{"compound": "ceria (CeO2)", "space_group": "Fm-3m", "method": "HSEsol", "calculated band gap [eV]": 3.63, "observed": "band gap = 3.2 eV (cubic)"}
{"compound": "Al3InCu2 (110)", "space_group": "Fmm2", "system": "4.3 Å film", "method": "PBE", "surface energy [J/m²]": 0.89}
{"compound": "Fe2TeO6", "space_group": "P42/mnm", "system": "P substituting for O (site 2 of 2), 8.33% P", "method": "PBEsol", "density of states within about 0.4 eV of the Fermi level [states/eV per atom]": 0.553, "spin polarisation near the Fermi level [%]": -42.36}
{"compound": "HfSSe", "space_group": "P-3m1", "method": "PBE+D3(BJ)", "lattice constant a [Å]": 3.653, "lattice constant c [Å]": 11.85, "density [g/cm³]": 7.019, "mean distance to the nearest neighbour [Å]": 2.601, "mean distance from Se to its 3 nearest neighbours [Å]": 2.654, "observed": "a = 3.682 Å (CdI2 type)"}
{"compound": "Sn4GeCSi10", "space_group": "Cm", "method": "PBEsol", "formation energy [eV per atom]": 0.26}
{"compound": "orthorhombic SiS2", "system": "indium replacing silicon, 1 in 16", "method": "PBE+D3(BJ)", "substitution energy [eV]": 2.17}
{"compound": "CoSe", "space_group": "P63/mmc", "method": "PBE", "density of states within about 0.2 eV of the Fermi level [states/eV per atom]": 0.952}
{"compound": "MoSeTe", "space_group": "R3m", "system": "free-standing 2D crystal, 3 layers", "method": "PBE+D3(BJ)", "remark": "doubtful: the gap is so narrow that the bands may be crossed or inverted", "calculated band gap [eV]": 0.11}